DFT results

BiSbSeTe2, free-standing 2D crystal by WC => electron affinity 4.59 eV
tetragonal vanadium tantalum carbide (VTaC2) (space group #123) by r²SCAN => density of states within about 0.4 eV of the Fermi level 0.496 states/eV per atom
fluorite-type AuIn2, (111) surface, slab thickness = 7.5 Å by r²SCAN => work function 4.02 eV
monoclinic SnGeS3Se (space group #12), Br substitutional on S (BrS) (next to 1 Ge and 2 Sn), 1/12 substitution by r²SCAN => substitution energy -0.47 eV
hexagonal La4MgOS6 (space group #186), neutral missing S atom (VS) (5-fold site), 24-atom supercell by GGA-PBE => mean outward shift of the defect site's first shell of neighbours -0.043 Å, largest shift of a host atom 0.415 Å
cubic Ba-Ca compound BaCa (space group #221) by GGA-PBEsol => density of states within about 0.2 eV of the Fermi level 1.681 states/eV per atom, mean Fermi velocity 2.491 10⁵ m/s
2H-AuAlO2 (space group P63/mmc) by GGA-PBE => lattice constant a 2.932 Å, lattice constant c 12.32 Å, density 9.263 g/cm³, mean distance to the nearest neighbour 1.989 Å, shortest distance between two atoms 1.941 Å
monoclinic SiC (space group #8), (010) surface, slab thickness = 5.6 Å by GGA-PBE => work function 4.82 eV; vs measured: SiC (hexagonal, P63mc): work function 4.4 eV (300 K)
Pd-Pt compound PdPt, (101)-oriented slab, film thickness ~11 Å, {111}-oriented with respect to the parent cubic axes, Ni in place of the outermost Pd by GGA-PBE => mean distance to the nearest neighbour 2.679 Å, height between the outermost atoms 9.008 Å, distance from a replaced site to the nearest atom of the rest of the film 2.617 Å
aluminum arsenide (AlAs), (110) surface, slab thickness = 8.1 Å by HSEsol => calculated band gap 1.80 eV; vs measured: bulk AlAs (cubic, F-43m): band gap 2.16 eV (indirect)
trigonal HfWCN (space group #156), Nb substitutional on Hf (NbHf), 1/9 substitution by PET-OMAD-S (machine-learned potential) => substitution energy 0.02 eV
monoclinic Ti-Al compound TiAl (space group #12), Mg substitutional on Ti (MgTi), 1/18 substitution by r2SCAN+rVV10 => density of states within about 0.4 eV of the Fermi level 0.593 states/eV per atom
tetragonal Cu2CdGeSe4, (100) surface, slab thickness = 11.5 Å by GGA-PBEsol => surface energy 0.68 J/m2
Zr3TiO8 (space group I-42m) by GW (G0W0 from PBE) => calculated band gap 5.12 eV
orthorhombic HfSiTe4 (space group #36), (110) surface, slab thickness = 3.8 Å by LAK (remark: doubtful: it includes the strain energy of another functional's geometry) => surface energy 0.27 J/m2
hexagonal Ni2SeS (space group #187), (11-20) surface, slab thickness = 7.1 Å by BLYP => density of states within about 0.2 eV of the Fermi level 1.027 states/eV per atom
monoclinic hafnium titanium silicide (HfTiSi4) (space group #12), (001) surface, slab thickness = 6.4 Å by r²SCAN => work function 4.83 eV
monoclinic Ba4ICl7 (space group #6), neutral H interstitial defect (H(i)), 24-atom supercell by LDA => net spin moment of the cell 1 μB
Bi2Sb2SeTeS4, free-standing 2D crystal by r2SCAN+D3(BJ) => calculated band gap 0.94 eV
orthorhombic Au-Cu-Ni-Sn compound Au3CuNi2Sn2 (space group #38), Ag substitutional on Cu (AgCu), 1/4 substitution by GGA-PBE => density of states within about 0.4 eV of the Fermi level 0.521 states/eV per atom
trigonal indium gallium nitride (InGaN2) (space group #156), neutral N interstitial (N(i)), 36-atom simulation cell, with respect to the elemental phases by GGA-PBE => formation energy 3.14 eV
beta-Sn3N4, Ga substitutional on Sn (GaSn), 1/12 substitution by PBE+D3 => calculated widest gap near the Fermi level 0.521 eV, calculated gap between filled and empty levels 0.000 eV; vs measured: undoped Sn3N4 (γ, spinel, Fd-3m): band gap 1.55 eV
MgNb2O5 (space group Cmcm), (001) surface, 4.9 Å film by GGA-PBEsol => surface energy 0.69 J/m2
titanium nitride (TiN), W substitutional on Ti (WTi), 1/16 substitution by GGA-PBE => density of states within about 0.4 eV of the Fermi level 0.389 states/eV per atom